Relaxed structures from a DFT study of interstitial O near the interface of amorphous HfO2 on amorphous InGaZnO4

They can include metastable forms and reference structures, such as a clean host or a free molecule. Learned potentials proposed many of the starting structures, and made any amorphous part.

A periodic cell (Ga20Hf40In20O161Zn20), relaxed in r2SCAN:
261
Lattice="11 0 0 0 11 0 0 0 26.3517" pbc="T T T"
O 7.868 1.044 0.051
O 6.05 8.394 0.1
In 1.723 9.313 0.226
O 4.373 5.708 0.434
O 5.176 0.087 0.456
Ga 0.873 4.338 0.714
O 3.436 8.267 0.662
In 9.523 2.168 0.885
O 10.381 5.602 0.889
Zn 5.235 2.025 0.994
O 0.203 7.969 1.11
O 7.616 9.781 1.528
Zn 6.971 7.495 1.589
O 7.171 5.422 1.693
In 4.84 9.569 1.814
In 9.689 9.572 1.846
O 0.744 10.298 1.836
In 1.882 1.046 1.902
O 0.753 2.846 1.981
O 1.839 5.36 1.99
Zn 7.269 0.602 2.067
O 3.658 2.16 2.193
Ga 8.987 5.513 2.229
In 3.634 6.6 2.207
O 6.627 2.427 2.346
O 8.781 7.458 2.292
Ga 0.642 6.768 2.458
O 9.262 0.847 2.624
O 9.219 3.663 2.635
O 5.356 7.753 2.78
O 3.199 10.451 2.821
Zn 2.945 3.772 2.909
Zn 6.183 4.207 2.918
O 1.98 7.825 3.107
O 5.84 10.865 3.391
O 4.497 4.886 3.467
O 10.452 5.936 3.637
Ga 1.61 9.614 3.552
Zn 4.232 0.946 3.71
In 0.101 3.853 3.781
Zn 8.13 2.471 3.858
O 10.326 9.296 3.907
O 1.215 0.636 4.079
O 7.653 6.004 4.525
In 9.117 7.614 4.507
In 10.187 0.382 4.571
O 1.987 4.005 4.6
In 5.783 7.21 4.755
Ga 6.823 10.401 4.844
O 3.662 6.832 4.933
O 6.729 3.283 5.024
O 7.294 8.676 4.983
O 8.163 0.701 5.204
O 10.159 2.661 5.177
O 3.721 1.726 5.384
O 2.054 9.435 5.401
In 3.645 4.832 5.553
Ga 7.251 4.816 5.877
In 2.012 0.619 6.073
Ga 2.999 8.029 6.115
Zn 5.356 2.18 6.159
O 5.961 0.116 6.33
O 5.641 5.628 6.331
O 9.91 7.534 6.465
O 10.943 10.732 6.473
O 4.783 8.468 6.66
Zn 0.389 8.807 6.752
Ga 10.609 3.088 6.917
Ga 7.755 1.021 7.05
O 0.066 4.791 7.429
O 8.345 4.899 7.365
O 1.819 7.467 7.393
Ga 4.867 10.132 7.444
O 0.952 1.921 7.542
O 3.292 4.599 7.593
Ga 9.743 6.124 7.584
O 6.514 2.285 7.688
Zn 5.641 7.018 7.712
O 3.098 10.604 7.655
O 9.197 2.191 7.766
O 8.445 10.626 8.046
Zn 1.712 5.656 8.095
In 10.382 0.397 8.413
O 3.834 2.005 8.656
O 7.28 7.271 8.678
O 0.582 9.551 8.834
In 7.804 3.503 8.923
O 5.761 10.31 9.014
Zn 1.889 2.179 9.159
Ga 4.234 4.747 9.216
In 7.599 9.199 9.247
O 4.557 6.597 9.258
O 10.283 6.684 9.325
Ga 2.364 10.009 9.255
Zn 5.594 1.263 9.377
O 4.101 2.952 9.797
O 6.158 4.587 9.982
O 2.444 5.473 10.115
Ga 10.903 8.345 10.07
O 3.618 8.952 10.056
O 2.101 0.447 10.329
O 7.164 1.99 10.281
O 10.094 0.941 10.391
O 9.046 3.976 10.586
In 6.375 6.651 10.572
Ga 3.161 7.201 10.586
O 9.285 9.052 10.602
Ga 9.656 5.701 10.779
O 1.405 2.794 10.905
O 1.382 7.928 11.1
O 6.516 8.795 11.097
Ga 4.934 9.843 11.117
O 5.024 0.675 11.242
In 8.319 0.685 11.367
Zn 0.601 0.534 11.577
In 3.358 1.821 11.602
Ga 1.741 4.444 11.618
O 8.225 6.458 11.633
Zn 6.749 3.369 11.683
O 0.034 5.224 11.896
O 4.558 6.766 11.889
O 3.489 3.922 12.194
In 9.877 3.239 12.451
In 8.617 8.468 12.561
O 0.202 9.911 12.591
O 4.281 9.443 12.812
O 7.925 2.189 12.887
Ga 4.472 5.247 12.892
Ga 1.042 8.314 12.987
O 8.058 10.523 13.022
O 6.198 4.548 13.133
O 10.776 1.539 13.17
O 2.631 0.986 13.344
O 10.393 7.458 13.387
O 2.026 6.681 13.45
Zn 5.555 8.275 13.519
O 1.151 3.888 13.581
Zn 7.782 5.802 13.706
O 7.25 7.637 13.85
O 9.395 4.603 13.982
Zn 10.249 10.725 13.986
Hf 0.238 5.706 14.136
Zn 3.296 10.307 14.179
Hf 1.419 2.108 14.473
Hf 7.407 0.98 14.621
O 4.277 5.529 14.726
O 1.855 8.855 14.733
O 5.644 2.261 15.052
Hf 2.996 7.132 15.274
O 4.71 8.227 15.334
Hf 5.684 4.24 15.393
O 8.941 10.884 15.405
O 0.65 0.31 15.517
O 8.415 2.363 15.72
O 7.354 5.209 15.668
O 6.077 10.836 15.719
O 2.866 2.618 15.841
O 1.656 5.647 15.833
O 0.07 2.79 15.922
O 10.206 6.009 15.915
O 3.337 10.741 16.074
Hf 9.191 4.268 16.195
Hf 4.518 1.271 16.519
Hf 9.984 1.158 16.584
Hf 1.299 9.735 16.719
Hf 5.843 9.048 16.787
O 7.514 8.045 16.924
O 2.396 7.854 17.135
O 10.801 8.258 17.128
O 5.384 4.27 17.324
Hf 0.598 6.411 17.449
Hf 1.763 3.354 17.479
O 10.884 4.333 17.654
O 10.471 10.602 17.823
O 5.087 7.406 17.909
O 5.844 1.467 18.031
O 8.306 4.615 17.959
Hf 6.745 6.107 18.143
Hf 9.036 8.752 18.136
O 9.319 1.979 18.307
O 3.465 2.282 18.261
O 2.236 10.259 18.355
O 5.093 9.921 18.528
O 1.021 1.974 18.647
O 2.111 5.143 18.555
O 7.945 10.396 18.553
Hf 3.538 8.495 19.011
Hf 5.213 3.214 19.148
O 8.114 7.18 19.196
Hf 9.822 3.779 19.306
O 10.583 6.126 19.316
Hf 9.661 0.415 19.648
Hf 6.302 0.249 19.748
Hf 2.551 0.84 19.679
O 5.835 5.287 19.689
O 1.657 7.768 19.684
O 9.972 8.94 19.971
O 6.836 2.497 20.159
O 4.55 1.268 20.367
Hf 1.381 5.763 20.376
O 8.628 4.776 20.541
O 0.507 0.168 20.61
O 2.988 9.92 20.613
O 0.42 4.029 20.719
O 4.257 7.589 20.653
O 9.682 2.201 20.766
O 4.157 3.826 20.783
O 8.099 0.166 20.92
Hf 9.253 6.688 20.914
Hf 0.79 9.12 21.037
O 2.263 1.994 21.376
O 5.976 9.918 21.44
Hf 4.67 5.714 21.585
Hf 7.527 3.531 21.733
O 0.157 7.02 21.748
Hf 0.374 2.234 21.872
O 7.894 7.821 21.854
O 2.545 5.928 21.986
Hf 4.116 2.328 22.316
O 6.51 5.197 22.278
Hf 4.175 9.218 22.252
Hf 7.891 9.771 22.391
O 2.074 8.682 22.6
O 10.065 9.548 22.562
O 4.019 0.218 22.832
O 6.15 2.412 22.868
O 8.955 5.645 22.863
O 5.084 7.378 23.087
O 4.146 4.283 23.206
O 8.698 2.897 23.261
O 0.603 0.809 23.445
O 0.395 3.394 23.517
Hf 1.523 6.957 23.452
Hf 7.243 6.716 23.559
O 8.506 0.113 24.003
O 7.252 8.754 24.112
O 3.252 2.115 24.287
Hf 9.68 4.418 24.349
Hf 10.388 10.415 24.367
O 3.954 9.259 24.504
O 6.111 0.298 24.556
Hf 7.298 1.987 24.576
O 0.087 6.016 24.602
O 2.945 6.331 24.698
Hf 4.113 0.236 24.861
O 5.885 5.827 24.882
O 0.601 8.624 24.877
Hf 1.192 2.059 24.999
Hf 3.996 4.343 25.173
O 8.477 6.336 25.266
Hf 4.574 7.41 25.314
O 8.233 3.594 25.622
O 5.563 3.056 25.719
Hf 7.258 10.019 25.785
O 10.779 0.807 25.911
O 10.739 3.344 25.921
Hf 10.143 7.271 25.865
O 9.29 9.251 25.901
O 2.255 3.682 26.004
O 2.369 0.384 26.103
Zn 6.845 4.822 26.246

A periodic cell (Ga20Hf40In20O161Zn20), relaxed in r2SCAN:
261
Lattice="11 0 0 0 11 0 0 0 26.3517" pbc="T T T"
O 7.859 1.026 0.018
O 6.056 8.393 0.098
In 1.724 9.322 0.22
O 4.377 5.724 0.43
O 5.162 0.084 0.451
Ga 0.887 4.354 0.717
O 3.44 8.283 0.671
In 9.451 2.205 0.853
O 10.394 5.625 0.872
Zn 5.231 2.03 0.997
O 0.208 7.988 1.099
O 7.605 9.805 1.533
Zn 6.967 7.496 1.593
O 7.178 5.428 1.72
In 4.818 9.597 1.838
In 9.683 9.586 1.82
O 0.736 10.317 1.82
In 1.897 1.048 1.921
O 0.872 2.897 2.022
O 1.85 5.405 1.967
Zn 7.249 0.609 2.084
O 3.688 2.145 2.234
O 6.696 2.457 2.23
Ga 9.002 5.538 2.212
In 3.649 6.61 2.22
O 8.789 7.484 2.264
Ga 0.645 6.79 2.448
O 9.244 0.892 2.631
O 9.29 3.688 2.581
O 5.362 7.783 2.783
Zn 2.92 3.777 2.876
O 3.184 10.463 2.87
Zn 6.224 4.179 2.994
O 1.974 7.845 3.113
O 4.492 4.877 3.428
O 5.811 10.91 3.413
O 10.452 5.961 3.628
Ga 1.572 9.621 3.555
Zn 4.22 0.98 3.788
Zn 8.2 2.492 3.805
In 0.121 3.884 3.788
O 10.321 9.314 3.886
O 1.167 0.604 4.085
In 9.117 7.662 4.502
In 10.135 0.383 4.569
O 2.005 4.049 4.603
O 7.673 6.107 4.551
In 5.809 7.26 4.761
O 6.855 3.397 4.853
O 3.689 6.85 4.904
Ga 6.768 10.456 4.881
O 7.29 8.745 5.002
O 8.125 0.721 5.227
O 10.175 2.662 5.163
O 1.993 9.392 5.423
O 3.598 1.69 5.455
In 3.703 4.84 5.5
Ga 7.287 4.837 5.838
In 1.916 0.552 6.085
Ga 2.991 8.004 6.104
O 5.659 5.623 6.303
O 5.894 0.129 6.394
O 9.91 7.531 6.47
O 10.872 10.701 6.473
O 4.772 8.441 6.676
Zn 4.831 2.086 6.76
Zn 0.39 8.776 6.759
Ga 10.566 3.079 6.912
Ga 7.649 1.075 7.031
O 0.061 4.77 7.437
O 8.336 4.916 7.37
O 1.835 7.415 7.395
Ga 4.839 10.081 7.487
O 0.883 1.887 7.559
O 3.351 4.53 7.56
Ga 9.75 6.119 7.583
O 9.129 2.21 7.747
O 6.436 2.345 7.717
Zn 5.647 6.976 7.703
O 3.063 10.559 7.656
Zn 1.748 5.587 8.036
O 8.343 10.689 8.08
In 10.305 0.383 8.392
O 3.759 1.928 8.58
O 7.264 7.274 8.692
O 0.558 9.536 8.825
In 7.788 3.525 8.928
O 5.708 10.305 9.067
Zn 1.815 2.13 9.17
Ga 4.241 4.715 9.22
O 4.554 6.568 9.244
O 10.26 6.678 9.33
In 7.573 9.202 9.258
Ga 2.338 9.975 9.261
Zn 5.657 1.236 9.492
O 4.201 2.85 9.68
O 6.139 4.569 10.016
O 2.459 5.424 10.092
Ga 10.884 8.334 10.065
O 3.602 8.923 10.057
O 2.12 0.422 10.335
O 7.225 1.985 10.303
O 10.134 0.944 10.377
O 9.023 3.978 10.607
In 6.366 6.645 10.581
Ga 3.154 7.167 10.564
O 9.274 9.069 10.599
Ga 9.654 5.696 10.789
O 1.448 2.778 10.907
O 1.37 7.9 11.086
O 6.506 8.782 11.112
Ga 4.916 9.817 11.123
O 5.034 0.656 11.3
In 8.381 0.672 11.385
Zn 0.622 0.506 11.583
In 3.368 1.812 11.597
Ga 1.757 4.432 11.625
O 8.224 6.46 11.638
Zn 6.806 3.371 11.707
O 0.041 5.199 11.888
O 4.548 6.744 11.874
O 3.529 3.905 12.147
In 9.892 3.235 12.462
In 8.622 8.463 12.565
O 0.196 9.888 12.589
O 4.26 9.409 12.814
O 7.953 2.177 12.903
Ga 4.49 5.23 12.886
Ga 1.048 8.294 12.979
O 8.072 10.513 13.03
O 6.218 4.546 13.14
O 10.79 1.526 13.157
O 2.63 0.971 13.335
O 2.03 6.665 13.442
O 10.398 7.437 13.379
Zn 5.562 8.278 13.53
O 1.182 3.878 13.567
Zn 7.791 5.804 13.719
O 7.256 7.639 13.858
O 9.407 4.598 13.984
Zn 10.268 10.714 13.999
Hf 0.248 5.693 14.14
Zn 3.295 10.296 14.181
Hf 1.432 2.097 14.475
Hf 7.419 0.974 14.632
O 4.277 5.514 14.715
O 1.853 8.84 14.728
O 5.655 2.257 15.057
Hf 3 7.123 15.271
O 4.714 8.215 15.339
Hf 5.689 4.235 15.399
O 8.956 10.884 15.412
O 0.66 0.306 15.514
O 8.424 2.359 15.73
O 7.361 5.203 15.666
O 6.083 10.827 15.717
O 2.877 2.612 15.835
O 1.662 5.636 15.833
O 0.079 2.792 15.909
O 10.214 6.005 15.914
O 3.341 10.733 16.07
Hf 9.195 4.265 16.201
Hf 4.525 1.263 16.521
Hf 9.998 1.161 16.592
Hf 1.301 9.726 16.721
Hf 5.847 9.041 16.794
O 7.516 8.034 16.927
O 2.398 7.846 17.131
O 10.803 8.252 17.128
O 5.387 4.273 17.327
Hf 1.77 3.353 17.475
Hf 0.603 6.406 17.453
O 10.886 4.325 17.655
O 10.477 10.597 17.82
O 5.091 7.403 17.915
O 5.848 1.466 18.029
O 8.309 4.613 17.961
Hf 9.038 8.748 18.137
Hf 6.749 6.105 18.153
O 9.321 1.973 18.313
O 3.468 2.28 18.256
O 2.24 10.252 18.352
O 5.092 9.92 18.525
O 7.943 10.39 18.546
O 1.022 1.961 18.622
O 2.113 5.14 18.555
Hf 3.539 8.492 19.016
Hf 5.214 3.213 19.151
O 8.119 7.179 19.202
Hf 9.825 3.772 19.311
O 10.583 6.123 19.315
Hf 6.303 0.248 19.748
Hf 9.665 0.405 19.652
Hf 2.551 0.835 19.677
O 5.839 5.284 19.695
O 1.657 7.765 19.68
O 9.974 8.954 19.966
O 6.837 2.496 20.157
O 4.55 1.267 20.363
Hf 1.382 5.762 20.378
O 8.628 4.769 20.541
O 0.515 0.168 20.606
O 2.992 9.919 20.608
O 0.422 4.026 20.716
O 4.257 7.586 20.656
O 9.687 2.194 20.773
O 4.154 3.827 20.782
O 8.098 0.163 20.914
Hf 9.254 6.677 20.922
Hf 0.788 9.121 21.039
O 2.26 1.997 21.367
O 5.976 9.916 21.436
Hf 4.668 5.713 21.591
Hf 7.522 3.532 21.738
O 0.158 7.02 21.745
Hf 0.376 2.234 21.881
O 7.898 7.815 21.853
O 2.543 5.928 21.988
Hf 4.111 2.326 22.316
O 6.509 5.196 22.282
Hf 4.175 9.217 22.256
Hf 7.892 9.767 22.386
O 2.076 8.683 22.595
O 10.071 9.55 22.554
O 4.013 0.215 22.828
O 6.141 2.406 22.856
O 8.957 5.64 22.861
O 5.087 7.376 23.091
O 4.145 4.285 23.204
O 8.679 2.911 23.278
O 0.607 0.811 23.447
O 0.38 3.394 23.524
Hf 1.525 6.961 23.455
Hf 7.243 6.715 23.565
O 8.5 0.113 23.98
O 7.253 8.753 24.108
O 3.242 2.111 24.277
Hf 9.674 4.427 24.365
Hf 10.378 10.425 24.364
O 6.099 0.295 24.547
O 3.946 9.259 24.505
Hf 7.276 1.989 24.577
O 0.087 6.022 24.594
O 2.947 6.336 24.697
Hf 4.103 0.237 24.86
O 5.893 5.822 24.889
O 0.599 8.633 24.87
Hf 1.185 2.062 25.01
Hf 3.999 4.354 25.171
O 8.485 6.326 25.26
Hf 4.579 7.414 25.326
O 5.557 3.052 25.704
O 8.234 3.586 25.651
Hf 7.244 10.021 25.784
O 10.755 0.822 25.902
O 10.747 3.353 25.944
Hf 10.145 7.281 25.86
O 9.281 9.258 25.897
O 2.262 3.689 25.997
O 2.362 0.398 26.107
Zn 6.826 4.811 26.282

A periodic cell (Ga20Hf40In20O161Zn20), relaxed in r2SCAN:
261
Lattice="11 0 0 0 11 0 0 0 26.3517" pbc="T T T"
O 7.874 1.042 0.052
O 6.053 8.393 0.107
In 1.729 9.308 0.233
O 4.385 5.697 0.431
O 5.188 0.079 0.455
Ga 0.872 4.347 0.716
O 3.437 8.25 0.669
In 9.526 2.168 0.882
O 10.372 5.592 0.884
Zn 5.236 2.022 0.972
O 0.215 7.955 1.127
O 7.636 9.773 1.526
Zn 6.98 7.489 1.59
O 7.177 5.418 1.695
In 4.849 9.552 1.804
O 0.744 10.293 1.842
In 1.875 1.048 1.877
In 9.701 9.556 1.859
O 0.758 2.856 1.985
O 1.843 5.377 1.992
Zn 7.27 0.592 2.053
O 3.65 2.165 2.153
Ga 8.994 5.511 2.233
In 3.646 6.587 2.203
O 6.611 2.412 2.34
O 8.783 7.452 2.31
Ga 0.661 6.782 2.493
O 9.252 0.868 2.645
O 9.219 3.663 2.646
O 5.362 7.739 2.785
O 3.208 10.457 2.792
Zn 2.943 3.764 2.905
Zn 6.188 4.195 2.911
O 1.989 7.842 3.158
O 5.856 10.844 3.382
O 4.502 4.873 3.465
Zn 4.261 0.949 3.648
O 10.462 5.934 3.647
Ga 1.645 9.641 3.575
Zn 8.129 2.44 3.836
In 0.094 3.846 3.791
O 10.319 9.296 3.932
O 1.214 0.625 4.063
O 7.668 5.975 4.537
In 9.12 7.601 4.522
In 10.186 0.377 4.589
O 1.985 3.996 4.594
In 5.796 7.161 4.75
Ga 6.836 10.372 4.836
O 3.678 6.804 4.946
O 6.747 3.248 5.011
O 7.285 8.643 4.994
O 8.165 0.672 5.225
O 10.203 2.632 5.202
O 3.725 1.757 5.296
O 2.143 9.498 5.44
In 3.651 4.789 5.559
Ga 7.263 4.772 5.878
In 2.016 0.711 6.043
Zn 5.362 2.111 6.122
Ga 3.001 8.009 6.1
O 5.958 0.063 6.322
O 5.643 5.577 6.32
O 9.918 7.533 6.479
O 10.996 10.753 6.486
O 4.763 8.426 6.724
Zn 0.392 8.817 6.774
Ga 10.634 3.073 6.946
Ga 7.752 0.986 7.078
O 0.081 4.789 7.414
O 8.345 4.882 7.376
O 1.822 7.452 7.381
Ga 4.978 10.059 7.503
O 0.995 1.935 7.6
O 3.282 4.491 7.593
Ga 9.753 6.103 7.577
O 6.48 2.254 7.676
Zn 5.604 6.928 7.728
O 9.197 2.176 7.766
O 3.14 10.601 7.753
O 8.485 10.588 8.037
O 3.657 0.996 8.083
Zn 1.745 5.625 8.095
In 10.417 0.416 8.436
O 7.236 7.259 8.687
O 0.575 9.524 8.834
In 7.797 3.466 8.924
Zn 2.174 2.217 9.105
O 5.814 10.349 9.067
Ga 4.222 4.586 9.268
O 4.532 6.457 9.261
O 10.258 6.663 9.326
In 7.615 9.178 9.259
Zn 5.424 1.378 9.389
Ga 2.302 9.883 9.458
O 3.995 2.815 9.713
O 6.158 4.522 10.005
O 3.706 8.876 10.004
O 2.389 5.436 10.117
Ga 10.874 8.311 10.068
O 2.14 0.423 10.346
O 7.119 1.965 10.255
O 10.055 0.918 10.404
O 9.043 3.95 10.582
In 6.355 6.608 10.57
Ga 3.178 7.132 10.567
O 9.28 9.024 10.616
Ga 9.627 5.678 10.778
O 1.378 2.736 10.902
O 1.431 8.011 11.037
O 6.526 8.761 11.115
Ga 4.963 9.836 11.117
O 5.042 0.662 11.283
In 8.26 0.672 11.347
Zn 0.612 0.658 11.56
In 3.388 1.85 11.608
Ga 1.688 4.393 11.609
O 8.197 6.429 11.637
Zn 6.717 3.348 11.679
O 0.012 5.237 11.896
O 4.556 6.743 11.886
O 3.435 3.929 12.232
In 9.832 3.238 12.47
In 8.572 8.454 12.561
O 0.273 9.975 12.568
O 4.24 9.417 12.788
O 7.896 2.183 12.877
Ga 4.443 5.237 12.907
Ga 1.052 8.359 12.967
O 8.053 10.518 13.017
O 6.168 4.53 13.142
O 10.758 1.564 13.199
O 10.393 7.5 13.345
O 2.65 1.022 13.356
O 2.01 6.722 13.431
Zn 5.522 8.259 13.508
O 1.116 3.909 13.594
Zn 7.745 5.789 13.707
O 7.217 7.623 13.858
Zn 10.252 10.727 13.949
O 9.373 4.622 13.982
Hf 0.224 5.736 14.117
Zn 3.289 10.326 14.162
Hf 1.417 2.127 14.474
Hf 7.406 0.979 14.618
O 4.263 5.546 14.735
O 1.846 8.877 14.739
O 5.642 2.265 15.059
Hf 2.982 7.156 15.266
O 4.702 8.24 15.332
Hf 5.664 4.244 15.399
O 8.953 10.886 15.384
O 0.657 0.325 15.519
O 8.42 2.366 15.708
O 7.336 5.207 15.677
O 6.083 10.84 15.721
O 2.866 2.635 15.849
O 1.64 5.677 15.812
O 0.075 2.796 15.938
O 10.194 6.023 15.903
O 3.343 10.746 16.067
Hf 9.188 4.276 16.191
Hf 4.515 1.278 16.521
Hf 9.986 1.16 16.571
Hf 1.3 9.749 16.715
Hf 5.84 9.053 16.783
O 7.514 8.055 16.924
O 2.395 7.864 17.136
O 10.799 8.268 17.127
O 5.373 4.27 17.332
Hf 0.594 6.42 17.438
Hf 1.757 3.356 17.485
O 10.881 4.35 17.648
O 10.472 10.611 17.823
O 5.087 7.41 17.907
O 5.843 1.468 18.035
O 8.305 4.622 17.957
Hf 6.743 6.112 18.142
Hf 9.037 8.758 18.137
O 9.321 1.99 18.299
O 3.461 2.278 18.265
O 2.242 10.27 18.353
O 2.109 5.151 18.547
O 5.097 9.922 18.531
O 7.951 10.406 18.557
O 1.016 1.988 18.668
Hf 3.538 8.501 19.009
Hf 5.212 3.215 19.149
O 8.112 7.185 19.194
Hf 9.823 3.789 19.3
O 10.584 6.133 19.315
Hf 9.661 0.43 19.641
Hf 6.304 0.252 19.749
Hf 2.551 0.844 19.683
O 5.835 5.291 19.691
O 1.659 7.775 19.686
O 9.974 8.931 19.974
O 6.838 2.499 20.159
O 4.552 1.27 20.373
Hf 1.383 5.77 20.37
O 8.628 4.783 20.537
O 0.501 0.173 20.612
O 2.988 9.924 20.615
O 0.422 4.037 20.718
O 4.26 7.595 20.652
O 9.677 2.214 20.764
O 4.155 3.828 20.783
O 8.105 0.169 20.924
Hf 9.258 6.694 20.908
Hf 0.789 9.124 21.04
O 2.264 1.996 21.385
O 5.98 9.92 21.444
Hf 4.675 5.716 21.581
Hf 7.538 3.531 21.731
O 0.161 7.021 21.75
Hf 0.373 2.241 21.869
O 7.899 7.824 21.854
O 2.55 5.93 21.982
Hf 4.178 9.217 22.249
Hf 4.12 2.33 22.315
O 6.515 5.196 22.276
Hf 7.895 9.773 22.392
O 2.076 8.683 22.603
O 10.072 9.545 22.569
O 4.019 0.218 22.835
O 6.157 2.412 22.866
O 8.961 5.643 22.862
O 5.087 7.376 23.085
O 4.151 4.284 23.203
O 8.704 2.897 23.265
O 0.6 0.814 23.446
Hf 1.529 6.955 23.448
O 0.4 3.398 23.516
Hf 7.251 6.715 23.555
O 8.513 0.108 24.011
O 7.254 8.752 24.115
O 3.259 2.119 24.294
Hf 9.684 4.421 24.352
Hf 10.397 10.412 24.371
O 3.961 9.256 24.507
O 6.118 0.297 24.555
Hf 7.301 1.989 24.575
O 0.096 6.015 24.604
O 2.953 6.328 24.698
Hf 4.119 0.233 24.859
O 5.896 5.829 24.879
O 0.611 8.621 24.886
Hf 1.194 2.063 24.994
Hf 3.996 4.338 25.169
O 8.487 6.337 25.263
Hf 4.582 7.405 25.308
O 8.238 3.593 25.626
O 5.572 3.056 25.707
Hf 7.269 10.016 25.782
O 10.789 0.808 25.919
O 10.744 3.343 25.922
Hf 10.154 7.266 25.87
O 9.301 9.244 25.903
O 2.254 3.688 26.006
O 2.373 0.375 26.098
Zn 6.848 4.822 26.245
